Simulation summary

- Si(100)-(2×1):H with one H on each dimer atom, etch step H2O2(g) → H2O (near the surface, with no covalent bond to it) + O (on its neighbour Si and the site's own Si), with the surface's Si-Si (the named bond) parted (the first reaction of H2O2 near the Si-Si back bond of (*Si)2SiF2; once the site has reacted with 1 HF), 1.18 nm² cell: r2SCAN+rVV10 O-O distance at the transition state (a bond that the reaction breaks) 1.67 Å, lower bound on the transition state's imaginary frequency 302 cm-1